α-quartz SiO₂, B_Si–Ge_Si pair, spin-polarized, total moment 1 μB at charge state -2 and 0 μB at charge state -3, not the lowest-energy structure but a metastable one at charge state -2 by HISS (remark: it has rearranged away from the named sites; one charge is never the lowest (negative U); the pair isn't bound at some charges; an unsure charge correction; such values missed their lab check) -> relaxation energy (charge -2, from the geometry of charge -3) 1.47 eV, Huang Rhys factor (charge -2, from the geometry of charge -3) 35, effective phonon energy (charge -2, along the -2/-3 configuration coordinate) 35 meV, relaxation energy (charge -3, from the geometry of charge -2) 1.60 eV, Huang Rhys factor (charge -3, from the geometry of charge -2) 37, effective phonon energy (charge -3, along the -2/-3 configuration coordinate) 37 meV
AlN (P63mc) with In on 2.78% of the Al sites (1.3×10²¹ cm⁻³), periodic array of neutral dopants, at the undoped r2SCAN lattice, no spin-orbit coupling by HSE06 on r2SCAN geometries (remark: not checked against measurements) -> band velocity relative to the undoped band's (corrected for the array's band folding, conduction band, at the level that one electron per dopant would reach) 0.91, spectral weight kept by the unfolded band (conduction band, at the level that one electron per dopant would reach) 66 %, share of the band on In (conduction band, at the level that one electron per dopant would reach) 19 %, share of the band on the replaced atom before doping (conduction band, at the level that one electron per dopant would reach) 2.0 %
monoclinic HfO₂(1̄11) after fluorination to a coverage of 18.3 F/nm², recoil ejection of HfF from the surface, kick 25° from the outward normal at a random open azimuth to the group HfF as a whole, which has 3 Hf-O and 4 Hf-F bonds to the surface and whose Hf lies 1.78 Å below the highest atom, 1.31 nm² cell at 0 K by r2SCAN molecular dynamics (remark: not checked against measurements; may be off, as the trajectory didn't conserve energy well; it passes close to another atom; a weaker kick sends it skimming sideways, and might free it in the end; the threshold for a recoil of one of its atoms alone could be quite different) -> threshold recoil energy (at which the Hf leaves as HfF4) 12.8 eV
ordered Hf₀.₅Zr₀.₅O₂ (space group Pc), F_O–W_Hf pair, polar orthorhombic phase, Hf and Zr in alternate (001) planes, charge 0, spin 3/2, on the O site with 2 Hf and 1 Zr at a mean 2.11 Å, about C1 symmetry, nucleus: Zr with 7 O at 2.04 to 2.29 Å, 3.42 Å from the atom with the most spin by PBEsol on HSE06 geometries (remark: not checked against measurements) -> quadrupole coupling eQVzz/h of ⁹¹Zr 17.9 MHz
wurtzite ZnO (space group P6₃mc), Cu_Zn–Liᵢ pair, charge +1, spin 1/2, about C1 symmetry, nucleus: O with 1 Cu at 1.96 Å and 3 Zn at 2.00 to 2.02 Å, 1.96 Å from the atom with the most spin by HSE06 -> isotropic ¹⁷O hyperfine coupling a -34.7 MHz, axial ¹⁷O hyperfine coupling b (A∥ = a + 2b) -13.8 MHz, quadrupole coupling eQVzz/h of ¹⁷O -1.97 MHz, field-gradient asymmetry η 0.32, net spin on the atom (in its Voronoi cell) 0.076 electrons, net s spin on the atom (in its PAW sphere) 0.005 electrons
amorphous ternary oxide containing indium and zinc in a mole ratio of 1 to 3, Zn atom (bonded to 5 O; 3.01 Å from the defect) at an O vacancy (charge +2; the missing O was bonded to 4 Zn; nearest metals Zn at 1.8 Å, Zn at 1.9 Å, Zn at 2.0 Å, Zn at 2.1 Å and Zn at 3.0 Å) by LAK on r2SCAN geometries (remark: such values missed their lab check; a learned potential made the glass) -> quadrupole coupling C_Q of ⁶⁷Zn 19.0 MHz
triclinic ordered GeSe₀.₂₅S₀.₇₅ (space group P1̄), O_S defect, chemically ordered alloy, 2i site, 3 Ge neighbors, mean bond length 2.43 Å by r2SCAN+rVV10 with HSE06 band edges (remark: unreliable, as a larger cell changes the relaxation energy greatly) -> relaxation energy (hole capture at charge -2) 0.41 eV, mean phonon energy (hole capture at charge -2) 18 meV
CH₂CCH* dissociation to CHCCH* + H* at the (100) surface of rhodium by harmonic transition-state theory on optB88-vdW//rev-vdW-DF2 (remark: the same calculation in rev-vdW-DF2 missed its lab check on barriers) -> log10 of the forward rate constant in s⁻¹ (200 °C) 4.9, log10 of the forward rate constant in s⁻¹ (300 °C) 6.4, log10 of the forward rate constant in s⁻¹ (400 °C) 7.4, log10 of the backward rate constant in s⁻¹ (300 °C, per site at unit coverages) 7.2
InAlP2 (P-4m2) with Cd on 12.5% of the Al sites (1.4×10²¹ cm⁻³), ordered alloy, periodic array of neutral dopants, at the undoped r2SCAN lattice, no spin-orbit coupling by LAK on r2SCAN geometries (remark: not checked against measurements; the band is ill-defined at some k-points) -> spectral weight kept by the unfolded band (at the Fermi surface) 64 %, share of the band on Cd (at the Fermi surface) 6.1 %, share of the band on the replaced atom before doping (at the Fermi surface) 0.7 %
gaseous Ti(GeH3)(NMe2)3, name: tris(dimethylamido)(germyl)titanium by PBE0-D3(BJ)//ωB97X-D3(BJ) (remark: not checked against measurements) -> vertical ionization energy 7.78 eV, adiabatic ionization energy 7.14 eV, vertical electron affinity -0.13 eV, adiabatic electron affinity 0.87 eV, anion vertical detachment energy 1.44 eV
corundum (Al₂O₃), As_O defect, spin-polarized, total moment 0 μB at charge state +3 and 1 μB at charge state +2, not the lowest-energy structure but a metastable one at charge state +3 by HSE06 (remark: it has rearranged away from the named sites; one charge is never the lowest (negative U); from an extrapolated curve; such barriers missed their lab check, and real ones can be far lower) -> classical capture barrier from the configuration-coordinate curves (electron capture at charge +3) 1.56 eV
bare Ta(110), C atom (in CH3; bonded to 3 H, and to 3 Ta of the surface; one of 2 alike) of the adsorbed product of the step AlMe2* → AlMe* + Me* (earlier: AlMe3 monomer dissociates at its bond to Me), coverage 0.81 per nm² by PBEsol ΔSCF on r2SCAN+rVV10 geometries (remark: its lab check passed, but had no case like this; the product may have lower forms) -> core-level C 1s binding energy (from the Fermi level, calibrated to one measured line) 284.19 eV